DFT results

Formula, System, Functional, Remark, Result
RuO3_ads → RuO2_ads + O_ads step on the Ru/Si-terminated surface of CsCl-type RuSi(110), -, harmonic transition-state theory on optB88-vdW//rev-vdW-DF2, "the same calculation in rev-vdW-DF2 missed its lab check on barriers; the surface itself rearranges; only an estimate, as no saddle converged; a reactant or product has no intact minimum", log10 of the reverse reaction rate per site in s⁻¹ at unit coverages and 300 °C 1.5
the gas-phase dissociative electron attachment e⁻ + MgH(NMe2) → MgH⁻ + NMe2, -, ωB97M-V//ωB97X-D3(BJ), not checked against measurements, thermochemical onset at 0 K 2.12 eV
formation of [Ag(NH3)2]⁺ from [Ag(NH3)(H2O)]⁺ and NH3 in aqueous solution with release of H2O, -, ωB97M-V/SMD//B3LYP-D4 with 12 explicit outer waters, this method missed its lab check; the method's mean absolute error on like measurements is 1.8 log units, decadic logarithm of the complexation constant at 25 °C 3.5; Δ_rG° at 25 °C -20.0 kJ/mol
second intermediate in the aqueous cleavage of the Si-N bond of SiH(NH2)2-NHSiH3 (a cluster model of hydrogen-rich nitride or polysilazane) by F⁻, "3 further explicit waters, etchant at 1 mol/L, associative path; at this point: adduct", B3LYP-D4/C-PCM, -, Si(central)–N(leaving) bond length 2.058 Å; new-bond length d(Si–F) 1.726 Å; ∠(new ligand–central atom–leaving group) 176 deg